{"formula": "Zr2PtGe2(100) slab", "sg": "P4/mbm", "case": "6.5 Å thick layer", "xc": "PET-OMat-S (machine-learned potential)", "surface energy σ [J/m^2]": 1.49}
{"formula": "Co3Al4", "sg": "R3m", "case": "(11-20) surface, 4.1 Å film", "xc": "DFT-HSE06", "remark": "doubtful: it includes the strain energy of another functional's geometry", "surface energy σ [J/m^2]": 1.45}
{"formula": "CuAuSn(110) slab", "sg": "F-43m", "case": "10.7 Å thick layer", "xc": "HSEsol", "remark": "doubtful: it includes the strain energy of another functional's geometry", "surface energy σ [J/m^2]": 0.93}
{"formula": "Ta11Nb(010) slab", "sg": "Cmmm", "case": "7.0 Å thick layer", "xc": "DFT-HSE06", "remark": "doubtful: it includes the strain energy of another functional's geometry", "surface energy σ [J/m^2]": 2.66}
{"formula": "Ti2C", "sg": "P-3m1", "case": "(11-20) surface, 9.1 Å film", "xc": "DFT-PBEsol", "surface energy σ [J/m^2]": 2.87}
{"formula": "KBH4", "sg": "P42/nmc", "case": "(001) surface, 16.3 Å film", "xc": "DFT-HSE06", "surface energy σ [J/m^2]": 0.11}
{"formula": "beta-PbO2(110) slab", "case": "7.1 Å thick layer", "xc": "DFT-r2SCAN", "surface energy σ [J/m^2]": 0.75}
{"formula": "GaAl4P2As3(100) slab", "sg": "Imm2", "case": "7.9 Å thick layer", "xc": "MS0", "remark": "doubtful: it includes the strain energy of another functional's geometry", "surface energy σ [J/m^2]": 0.90}